At the HSE level, ordered Cd0.2Zn0.8Se (space group R3m, rhombohedral) shows a lattice constant a of 4.086 Å, a lattice constant c of 50.35 Å, a density of 5.261 g/cm³ and a mean distance to the nearest neighbour of 2.482 Å.

According to r²SCAN, BaIn2Te4 (space group I422) has an energy of formation of -0.97 eV per atom.